First-principles data

| Formula | Symmetry | Case | Method | Remark | Calculated E_g^dir [eV] |
|---|---|---|---|---|---|
| SnCdS2 (tin cadmium sulfide) | P-6m2, No. 187 | at the lattice parameters of SnHgS2 | PBE0@PBE | - | 1.703 |
| GaAlSb2 (gallium aluminum antimonide) | R3m, No. 160 | +2% (0001) biaxial strain | LDA | doubtful: the gap is so narrow that the bands may be crossed or inverted | 0.067 |